Computed values

compound & system & functional & remark & result \\
\hline
amorphous In-Ga oxide (In:Ga = 1:5) & O atom (bonded to 3 Ga; 3.21 Å from the defect) at an O vacancy (charge 0; the missing O was bonded to 3 Ga; nearest metals Ga at 1.4 Å, Ga at 1.8 Å, Ga at 2.2 Å, Ga at 3.4 Å and Ga at 3.4 Å) & DFT-r2SCAN & such values missed their lab check; a learned potential made the glass & NQCC C_Q for ¹⁷O 5.28 MHz; asymmetry parameter η of the electric field gradient tensor 0.27 \\
amorphous In-Zn oxide (In:Zn = 1:2) & O atom (bonded to 4 Zn; 3.21 Å from the defect) at an O vacancy (charge 0; the missing O was bonded to 4 Zn; nearest metals Zn at 1.6 Å, Zn at 1.7 Å, Zn at 1.8 Å, Zn at 2.4 Å and Zn at 3.4 Å) & LAK on r2SCAN geometries & such values missed their lab check; a learned potential made the glass & NQCC C_Q for ¹⁷O 2.38 MHz \\
amorphous In-Ga-Zn oxide (In:Ga:Zn = 5:1:3) & O atom (bonded to 2 In and 1 Zn at 1.98 to 2.05 Å), defect-free, quenched sample 5 & HSE06 on r2SCAN geometries & such values missed their lab check; a learned potential made the glass & NQCC C_Q for ¹⁷O 5.63 MHz \\
a-InGaZnO (In:Ga:Zn = 1:1:2) & O atom (bonded to 1 Ga and 3 Zn at 1.82 to 2.07 Å), quenched structure 7, no defects & HSE06 on r2SCAN geometries & such values missed their lab check; a learned potential made the glass & NQCC C_Q for ¹⁷O -2.69 MHz \\
amorphous oxide of In and Zn in the atomic ratio 2:1 & O atom (bonded to 4 In; 3.91 Å from the defect) at an O vacancy (charge 0; the missing O was bonded to 1 In and 2 Zn; nearest metals Zn at 1.7 Å, In at 1.8 Å, Zn at 2.4 Å, In at 3.5 Å and In at 3.5 Å) & HSE06 on r2SCAN geometries & such values missed their lab check; a learned potential made the glass; includes a lasting rearrangement of the glass; the sign means little, as η is near 1 & NQCC C_Q for ¹⁷O 2.60 MHz \\
a-InGaZnO (In:Ga:Zn = 3:1:1) & O atom (bonded to 4 In at 2.12 to 2.26 Å), quenched structure 7, no defects & HSE06 on r2SCAN geometries & such values missed their lab check; a learned potential made the glass & NQCC C_Q for ¹⁷O 2.94 MHz \\
amorphous oxide of In and Zn in the atomic ratio 5:1 & O atom (neighbours Zn at 1.89 Å (which has 4 O), In at 2.07 Å (5 O), In at 2.14 Å (5 O), In at 2.34 Å (4 O); 2.79 Å from the defect) at an O vacancy (charge 0; the missing O was bonded to 3 In; nearest metals In at 1.5 Å, In at 1.9 Å, In at 2.7 Å, In at 2.8 Å and Zn at 2.9 Å) & LAK on r2SCAN geometries & such values missed their lab check; a learned potential made the glass & NQCC C_Q for ¹⁷O 3.16 MHz; asymmetry parameter η of the electric field gradient tensor 0.35 \\
a-InGaZnO (In:Ga:Zn = 1:4:1) & O atom (bonded to 1 In and 2 Ga at 1.81 to 2.04 Å), quenched structure 5, no defects & DFT-r2SCAN & such values missed their lab check; a learned potential made the glass & NQCC C_Q for ¹⁷O 4.33 MHz; asymmetry parameter η of the electric field gradient tensor 0.30 \\
amorphous oxide of In and Zn in the atomic ratio 1:1 & O atom (bonded to 1 In and 3 Zn; 3.53 Å from the defect) at an O vacancy (charge +2; the missing O was bonded to 2 In and 2 Zn; nearest metals Zn at 2.1 Å, Zn at 2.2 Å, In at 2.3 Å, In at 2.8 Å and In at 3.3 Å) & HSE06 on r2SCAN geometries & such values missed their lab check; a learned potential made the glass & NQCC C_Q for ¹⁷O -1.27 MHz \\
amorphous In-Ga-Zn oxide (In:Ga:Zn = 2:3:1) & O atom (bonded to 3 In; 2.81 Å from the defect) at an O vacancy (charge +2; the missing O was bonded to 4 In; nearest metals In at 2.2 Å, In at 2.4 Å, In at 2.6 Å, Ga at 2.7 Å and In at 2.8 Å) & HSE06 on r2SCAN geometries & such values missed their lab check; a learned potential made the glass & NQCC C_Q for ¹⁷O 5.91 MHz \\
amorphous oxide of Ga and Zn in the atomic ratio 1:5 & O atom (bonded to 4 Zn; 4.00 Å from the defect) at interstitial H (charge +1; as a hydroxyl; nearest metals Zn at 2.4 Å, Zn at 2.6 Å, Zn at 3.1 Å, Ga at 3.1 Å and Zn at 3.1 Å) & DFT-r2SCAN & such values missed their lab check; a learned potential made the glass & NQCC C_Q for ¹⁷O 2.02 MHz; asymmetry parameter η of the electric field gradient tensor 0.69 \\
a-InGaZnO (In:Ga:Zn = 5:1:6) & O atom (bonded to 1 In and 3 Zn; 2.96 Å from the defect) at an O vacancy holding one H (charge +1; as H on metal; the missing O was bonded to 1 In and 2 Zn; nearest metals Zn at 1.9 Å, Zn at 2.0 Å, In at 2.3 Å, Zn at 2.8 Å and Zn at 3.1 Å) & LAK on r2SCAN geometries & such values missed their lab check; a learned potential made the glass; includes a lasting rearrangement of the glass & NQCC C_Q for ¹⁷O -1.83 MHz \\